Simulation summary

rev-vdW-DF2 run on PtO(acac)(ad) → Pt(acac)(ad) + O(ad) on platinum (111), acac: acetylacetonate finished: Pt-O distance in the transition state (breaking bond) = 2.38 Å, magnitude of the transition state's imaginary frequency (rigid slab) = 242 cm-1, net Bader charge on the adsorbate in the transition state = -0.40 e, zero-point correction to the forward barrier = -0.01 eV
rev-vdW-DF2 run on reaction Pt(acac)2* → Pt(acac)* + acac* on Si-terminated PtSi(011) (axes b < a < c), acac: acetylacetonate (remark: DFT didn't follow the whole path) finished: Pt-O distance in the transition state (breaking bond) = 2.01 Å, magnitude of the transition state's imaginary frequency (rigid slab) = 129 cm-1, net Bader charge on the adsorbate in the transition state = -0.39 e, zero-point correction to the forward barrier = -0.03 eV